Simulation summary

P substituting for Al at the Σ7 (321)[-111] symmetric tilt grain boundary in CsCl-type RuAl, one solute atom per 1.00 nm²
functional: DFT (r2SCAN)
remark: not checked against measurements
segregation energy at the most stable site, relative to a substitutional site in bulk RuAl (negative = favorable segregation): -0.58 eV

chlorine on Al sites in the RuAl(110) / Ti-terminated TiN(111) coincidence interface, one solute atom per 1.64 nm², with TiN strained 1.7% and -1.2% to fit a 13:21 surface-cell match at 11.3° rotation
functional: DFT (r2SCAN)
remark: not checked against measurements; an idealized interface, with no sites tried inside the TiN
segregation energy at the most stable site, relative to a substitutional site in bulk RuAl (negative = favorable segregation): -1.50 eV

Si substituting for Ru at the coincidence interface of RuAl(110) with Si-terminated 3C-SiC(111), substituting on the most compressed Ru site, one solute atom per 1.64 nm², matched at 13:20 surface cells, rotated by 16.1°, SiC strained by 0.8% and -1.3%
functional: DFT (r2SCAN)
remark: not checked against measurements; an idealized interface, with no sites tried inside the SiC; the host has moments that may be an artifact
E_seg vs. substitutional solute in bulk RuAl (E_seg < 0: segregation favored): 0.16 eV

Mn substituting for Al at the metastable form of the coincidence interface of RuAl(110) with O-terminated α-quartz SiO2(0001), one solute atom per 1.26 nm², with SiO2 strained 1.1% and -1% to fit a 10:6 surface-cell match at 0° rotation
functional: DFT (r2SCAN)
remark: not checked against measurements; an idealized interface, with no sites tried inside the SiO2; the partner has distorted; the clean interface may be only metastable; the host has moments that may be an artifact; the interface was relaxed in a higher electronic state
segregation energy at the most stable site, relative to a substitutional site in bulk RuAl (negative = favorable segregation): 0.08 eV